DFT results

1. Mg3 S3 Te1 Zn1 (R3m): HISS calculated minimum direct band gap 3.163 eV